DFT results

DFT (r2SCAN) predicts that As-site O at a perfect 60° dislocation with As core in gallium arsenide [F$\bar{4}$3m] (Burgers vector 1/2⟨110⟩, line along ⟨110⟩, glide plane (111), core structure: glide set, with a 5/7 ring and a single period, one defect per 16.0 Å of line) (remark: this method missed its lab check in Si; the core shifts or is rebuilt, so it depends on the defects' spacing; includes the potential of a charged line, which depends on the cell) has a binding energy to the dislocation (positive if they attract, charge +1) of 1.83 eV and a binding energy to the dislocation (positive if they attract, charge -1) of 2.09 eV. dielectric-dependent r2SCAN hybrid on r2SCAN geometries predicts that interstitial F at the Si core of the basal 90° Shockley partial in SiC [P63mc] (4H polytype, Burgers vector 1/3⟨1-100⟩, line along ⟨11-20⟩, glide plane (0001), core structure: glide set, with the double-period reconstruction, one defect per 12.3 Å of line) (remark: the same calculation in r2SCAN missed its lab check in Si) has a binding energy to the dislocation (positive if they attract, Fermi level at mid-gap, charge +1 at the core and -1 in the bulk) of 2.79 eV. DFT (r2SCAN) gives V interstitial at the 30° Shockley partial dislocation in silicon [Fd$\bar{3}$m] (Burgers vector 1/6⟨112⟩, line along ⟨110⟩, glide plane (111), core structure: glide set, with its core atoms paired along the line, one defect per 15.4 Å of line) (remark: this method missed its lab check) a binding energy to the dislocation (positive if they attract, Fermi level 0.14 eV above the valence band) of 0.16 eV and a binding energy to the dislocation (positive if they attract, Fermi level 0.73 eV above the valence band) of 0.16 eV.